Calculated properties

Formula	Space group	Case	Method	Remark	Result	expt.
Hf₂NbS₅Te	Cm	-1% [100] uniaxial strain	r2SCAN+D3(BJ)	-	cell volume per atom 23 Å³/atom	-
Pt₅Cu	Cmmm	in the Pt₅Au lattice	r2SCAN	-	R(589 nm) 73.98 %; 589 nm refractive index 2.025; optical extinction coefficient at a wavelength of 589 nm 4.688; 193 nm refractive index 1.612; optical extinction coefficient at a wavelength of 193 nm 1.467	-
Fe₇InN₂	P4/mmm	-	HSE06	-	highest spin magnetic moment among all atomic sites 3.017 μ_B	-
monoclinic yttrium(III) oxide	C2/m	+4.5% biaxial (010) strain at constant perpendicular cell length	GW (G₀W₀@HSE06)	-	calculated lowest direct band-gap energy E_dir 5.888 eV	unstrained Y2O3 (Ia-3): band gap 5.5 eV
2H-YCuO₂	P6₃/mmc	-	PBEsol+U	-	cell volume per atom 15 Å³/atom	-
BaSb₄O₆	P4/mmm	in the BaV₄O₆ lattice	MACE-MPA-0 (machine-learned potential)	-	Voigt–Reuss–Hill shear modulus 58.24 GPa; E_VRH 163.1 GPa; elastic stiffness c11 498.0 GPa; elastic stiffness c12 255.1 GPa; elastic stiffness c13 167.7 GPa; elastic stiffness c33 342.0 GPa	-
Ba₂InBi₅	I4mm	-	HSE06	-	cell volume per atom 34 Å³/atom	-
C3H12AlN	R3m	at 1 GPa	optB88-vdW	-	calculated lowest direct band-gap energy E_dir 5.594 eV	-
KNaSr₂Cl₆	R3	-	PET-OMAD-S (machine-learned potential)	-	frequency of the lowest Γ-point optical mode (negative values denote imaginary frequencies) 63.19 cm-1	-
CrMoPAs₃	Cm	-	HSE06	-	calculated electronic band gap 0.0 eV	-
Mn₄Rh₄Ir₃RuSi₄	P4̄3m	-	HISS	-	calculated electronic band gap 0.0 eV	-
Sr₂LaNbO₆	C2/m	-	r2SCAN	-	cell volume per atom 15 Å³/atom	-
MnNiCl₆	P3̄1m	-	r2SCAN+rVV10	-	net magnetization 0.6 μ_B/atom	-
CCOC	I4/mmm	-	PBEsol	-	density of states within about 0.2 eV of the Fermi energy 0.125 states/eV per atom	-
Mg₃LiCu₂	P4/mmm	in the Mg₃LiAg₂ lattice	HSE06	-	calculated electronic band gap 0.0 eV	-
LaZn₃Al	I4mm	+0.8% [110] uniaxial strain	HLE17	-	density of states within about 0.2 eV of the Fermi energy 0.658 states/eV per atom	-
C₁₁H₁₇NO₃	P1	-	HSE06+D3(BJ)	-	calculated lowest direct band-gap energy E_dir 5.651 eV	-
Sn₂TiTe₂Se₄	C2/m	biaxial ε∥ = -2%, (001) plane	rev-vdW-DF2	doubtful: it relaxed to a cell whose proportions differ from the given one's by over 8%	cell volume per atom 27 Å³/atom	-
SrFeAl2	P21/m	-	r2SCAN	-	bulk modulus 47 GPa	-
YNiAl₂	Cmcm	-	PBEsol	-	density of states within about 0.2 eV of the Fermi energy 0.471 states/eV per atom	-
Ba₂Y₂O₅	P2₁/c	-	LDA	doubtful: it includes the strain energy of another functional's geometry	E_f -3.2 eV per atom	-
CoCu	Pm-3m	-	PBEsol	-	density of states within about 0.2 eV of the Fermi energy 0.855 states/eV per atom; ⟨vF⟩ 3.151 10⁵ m/s; spin polarization near EF -72.14 %; highest spin magnetic moment among all atomic sites 1.407 μ_B; energy relative to the Amm2 phase 157.1 meV/atom	-
SnHf₂S₅Te	P3m1	-	r2SCAN+D3(BJ)	-	cell volume per atom 23 Å³/atom	-
Ba₃Sc₄O₉	R3̄	biaxial ε∥ = -1%, (0001) plane	PET-MAD-S 1.6+D3(BJ) (machine-learned potential)	-	cell volume per atom 14 Å³/atom	-
Ti₂NbSn	Cmcm	-	MACE-MPA-0 (machine-learned potential)	-	E_f -0.3 eV per atom	-
K₄ZnAsP	R3m	-	SCAN	-	average electron effective mass 0.27 m_0	-
Y4SeO2	R-3m	+0.5% biaxial strain in the (11-20) plane	r2SCAN	-	c 36.05 angstrom; crystal density 5.608 g/cc; mean nearest-neighbor separation 2.496 angstrom; distance from oxygen to the closest atom in its first coordination shell 2.374 angstrom; largest O–ligand distance in the first coordination shell 2.578 angstrom; (112̄0) out-of-plane strain -0.317 %	-
Y₃Ga₂SnGe	Cm	-	mBEEF	-	density of states within about 0.2 eV of the Fermi energy 0.560 states/eV per atom	-
CdPb₃S₂SeTe	I4mm	-	SCAN+rVV10	doubtful: it includes the strain energy of another functional's geometry	E_f -0.5 eV per atom	-
HfTaSnS₆	Cm	-	HSE06	-	density of states within about 0.2 eV of the Fermi energy 0.196 states/eV per atom	-
Ag3BiSe4	I-42m	-	LDA	-	cell volume per atom 26 Å³/atom	-
Cr₂InTaO₆	R3	-	r2SCAN-L	-	net magnetization 0.2 μ_B/atom	-